Simulation summary

[rev-vdW-DF2] CH₃OH* → CH₂OH* + H* on Cp-precovered Rh(211) (1.7 Cp/nm²), slab cell with a surface area of 1.78 nm² (remark: this method missed its lab check on clean surfaces' barriers; the search may have missed a lower arrangement of the layer; any barrier to entering the layer is left out): ETS relative to the gas-phase reactant = -0.20 eV
[r²SCAN] Y-doped InGaZnO₄ (R3m, 6.25% of Zn sites, 7.7×10²⁰ cm⁻³), gallium and zinc occupying different crystal layers, neutral dopant superlattice, r2SCAN cell parameters of the undoped host, SOC excluded (remark: not checked against measurements): Fermi level position above the CBM = 0.983 eV
[r2SCAN+rVV10//rev-vdW-DF2] conversion of surface-bound CH₃CH₂OH to surface-bound CH₂CH₂OH and one H adatom on Mo(110) with acac preadsorbed at an areal density of 2.3 nm⁻², 1.75 nm² cell, acac: acetylacetonate (remark: the same calculation in rev-vdW-DF2 missed its lab check on clean surfaces' barriers; the layer has a lower arrangement that the search missed): activation barrier relative to the adsorbed reactant = 0.90 eV, reverse barrier height, Eb,rev, from products at infinite separation on the surface = 1.21 eV
[r2SCAN+rVV10] clean In₀.₅Ga₀.₅As(110) surface, surface As atom (bonded to Ga and As, and to Cl of the adsorbate; 0.1 Å above the adsorbate-free surface's top heavy atom) beside reacted ClF3 (split into Cl (on As and In), F (on Ga), F (on In) and F (on Ga and In)), adsorbate coverage of 0.69 per nm² (remark: the alloy is an ordered stand-in; other products may be lower): r(As-Ga) = 2.45 Å, length of the As–As bond = 2.46 Å, As(surface)-Cl(adsorbate) bond distance = 2.35 Å
[r²SCAN] alpha-Ge, O–N defect pair (Oᵢ–N_Ge), at the measured lattice, charge -1, C1 symmetry, local vibrational mode: the 3rd highest of 4: harmonic wavenumber = 581 cm⁻¹, harmonic frequency calculated in the 64-atom host supercell with one k-point = 582 cm⁻¹, ν̃_harm (¹⁴N → ¹⁵N at the defect's N) = 564 cm⁻¹
[DD-RSH-CAM] HfZrO4 (Cmmm), Fe on Hf's site (remark: this charge state isn't settled): shortest Fe–O separation, defect charge -4 = 2.15 Å, displacement of Fe from the lattice site in charge state -4 = 0.03 Å
[HSE06] bixbyite In₂O₃, Sn–C defect pair (SnIn–CO), charge 0, spin 1/2, on the In site with 6 O at a mean 2.18 Å, about C1 symmetry, nucleus: O with 1 Sn at 2.16 Å and 3 In at 2.16 to 2.29 Å, 2.88 Å from the atom with the most spin: p-orbital spin population in the atom's PAW sphere = 0.043 electrons
[HSE06 on r2SCAN geometries] a-In-Zn-O (cation ratio In:Zn = 1:1), O atom (bonded to 3 In and 1 Zn; 2.99 Å from the defect) at an O vacancy holding two H (charge 0; as two H on metals; the missing O was bonded to 2 In and 2 Zn; nearest metals Zn at 2.0 Å, In at 2.1 Å, Zn at 2.5 Å, In at 2.7 Å and In at 3.4 Å) (remark: such values missed their lab check; a learned potential made the glass; the structure isn't a minimum in HSE06): ¹⁷O NMR quadrupolar coupling parameter C_Q = 3.78 MHz
[RPBE//r2SCAN+rVV10] α-cristobalite SiO₂(101) slab with 4.9 single Si–OH groups per square nanometer of surface, reaction Ta-O-H* + GaMe3 → Ta-O-GaMe2* + CH4 (next cycle's ligand exchange; following O-H* + TaCl5 → O-TaCl4* + HCl and then O-TaCl4* + H2O → O-TaCl3(OH)* + HCl and then O-TaCl3(OH)* + H2O → O-TaCl2(OH)2* + HCl and then O-TaCl2(OH)2* + H2O → O-TaCl(OH)3* + HCl and then O-TaCl(OH)3* + H2O → O-Ta(OH)4* + HCl; the grafted Ta is bonded to one O and one OH of the surface), A_cell = 1.63 nm² (remark: not checked against measurements; other bonds change too): reaction energy with reactants and products at infinite separation = -1.02 eV, net energy change for adsorption plus surface reaction, starting from separated reactants and excluding product desorption = -0.91 eV, desorption energy of the gas-phase product = -0.11 eV
[r2SCAN on r2SCAN+rVV10 geometries] amorphous HfO2 with 6.7 F per nm², surface Hf atom (bonded to 3 O and 3 F, and to As of the adsorbate; 2.7 Å below the adsorbate-free surface's top heavy atom) beside intact adsorbed AsH3, coverage 0.84 per nm² (remark: one small patch, and a learned potential made the glass; the surface is metastable, as it has a lower form; a bond of the surface opens): ground-state QTAIM charge of Hf = 2.63 e, atoms-in-molecules (AIM) charge on Hf with the core vacancy present and its charge counted = 2.75 e
[PBEsol] single In atom adsorbed at the B step edge (triangular microfacet) of Pd(111) (remark: the program warned about an electronic state): energy change on moving from the terrace to the foot of the step = -0.757 eV
[harmonic transition-state theory on RPBE//rev-vdW-DF2] reaction Al(EtCp)(CH3)2* → Al(CH3)2* + (EtCp)* on Al/Ir-terminated IrAl(110) (remark: an adsorbate's ring lies on the surface, and has nearly left its metal): log10 of the forward rate constant in s⁻¹ at 200 °C = 8.8, log10 of the forward rate constant in s⁻¹ at 300 °C = 9.7, log10 of the forward rate constant in s⁻¹ at 400 °C = 10.3